At the DFT-r2SCAN level, Co1 Mn1 Ni8 Pd2 [P-1] (remark: doubtful: it includes the strain energy of another functional's geometry) shows an E_mix (ref. CoPdNi4 and MnPdNi4, both C2/m) of -6.545 meV/atom.